Computed values

Calculations on the calcium iridium germanide CaIrGe3 in I4mm, #107 with r²SCAN yield a formation energy from the elements of -0.54 eV/atom. With GGA-PBEsol, we obtain for the dysprosium ruthenium silicide DyRuSi2 in Cmcm, #63 a formation energy from the elements of -0.84 eV/atom. With r²SCAN, we obtain for tantalum(V) oxide in C2/m, #12 a formation energy from the elements of -3.05 eV/atom. As measured, Ta2O5 (β) has a formation enthalpy of -489 kcal/mol (powder, 298.15 K, combustion bomb calorimetry). With r2SCAN+U, we obtain for the lithium zinc molybdenum oxide Li2ZnMo2O8 in P1, #1 a formation energy from the elements of -2.04 eV/atom. Calculations on intermetallic Ba5NiBi2 in Pnnm, #58 with r2SCAN+rVV10 yield a formation energy from the elements of -0.66 eV/atom. With r2SCAN+rVV10, we obtain for the barium rhodium antimonide BaRh2Sb2 in Pnma, #62 a formation energy from the elements of -0.81 eV/atom. Calculations on the actinium palladium silicide Ac2Pd6Si in R-3m, #166 with r²SCAN yield a formation energy from the elements of -0.86 eV/atom. With r2SCAN+rVV10, we obtain for RhPdAuIn2 in Pmc21 a formation energy from the elements of -0.42 eV/atom. Calculations on BaAc5Sb2TeS3 in P4/mmm, #123 (spin-unpolarized) with r2SCAN+rVV10 yield a formation energy from the elements of -1.94 eV/atom. Calculations on Sn6SiO8 in F-43m, #216 with HSE yield a formation energy from the elements of -1.54 eV/atom. With r2SCAN+rVV10, we obtain for the cesium cadmium indium sulfide CsCdInS3 in C2/c, #15 a formation energy from the elements of -1.07 eV/atom. Calculations on intermetallic ScHf3Ni12 in Im-3m, #229 with r²SCAN yield a formation energy from the elements of -0.47 eV/atom. With r²SCAN, we obtain for the nickel tin oxide NiSn6O8 in Fm-3m, #225 a formation energy from the elements of -1.36 eV/atom. Calculations on the titanium niobium molybdenum oxide TiNb2MoO10 in P2_1, #4 with rev-vdW-DF2 yield a formation energy from the elements of -2.62 eV/atom. Calculations on Pb2CdS2F2 in P4_2/nmc, #137 with r²SCAN yield a formation energy from the elements of -1.46 eV/atom. Calculations on BaAc2Al2TiO9 in P63/mmc with r²SCAN yield a formation energy from the elements of -3.50 eV/atom.